Task: estimate the PBEsol result for ordered Ge0.3Si0.7 [Imm2, no. 44].
Answer: bulk modulus 86 GPa

Task: estimate the PET-MAD-S 1.6 (machine-learned potential) result for Ga2AlP2As [P3m1].
Answer: bulk modulus 74 GPa